Calculated properties

2H-AlN, ($\mathrm{Sc_{Al}}$–$\mathrm{N_{i}}$) defect complex, charge +1, spin 1, about Cs symmetry, nucleus: N with 1 N at 1.26 Å, 1 Al at 1.83 Å and 1 Sc at 2.14 Å, part of the defect and with the most spin
functional: HSE06
a$_{iso}$(¹⁴N): 12.8 MHz
nitrogen-14 anisotropic hyperfine parameter (A∥ − a)/2: -13.0 MHz
¹⁴N NQCC: -0.93 MHz
electric field gradient asymmetry parameter: 0.28
integrated spin magnetization in the atom's Voronoi volume: 0.918 electrons
N$_s$↑ − N$_s$↓ in the atom's PAW sphere: 0.020 electrons

h-BN (P6$_3$/mmc), ($\mathrm{Mg_{B}}$–$\mathrm{H_{i}}$) defect complex, at the measured lattice, charge +1, spin 1/2, about C1 symmetry, nucleus: N with 2 B at 1.41 to 1.42 Å and 1 Mg at 1.96 Å, 2.69 Å from the atom with the most spin
functional: DD-PBE0 on HSE06 geometries
a$_{iso}$(¹⁴N): 28.7 MHz
nitrogen-14 anisotropic hyperfine parameter (A∥ − a)/2: 11.2 MHz
¹⁴N NQCC: -1.17 MHz
integrated spin magnetization in the atom's Voronoi volume: 0.209 electrons